r²SCAN+rVV10 run on AlMe2(OiPr) adsorbed on Ru(0001), with a quarter layer of O in hcp hollows (2×2), coverage 0.99 per nm², intact finished: shortest bond from adsorbate O to surface Ru = 2.16 Å, shortest bond from adsorbate Al to surface O = 1.86 Å, largest change in Al-O bond length on adsorption = 0.164 Å, largest change in C-O bond length on adsorption = 0.043 Å, largest change in Al-C bond length on adsorption = 0.026 Å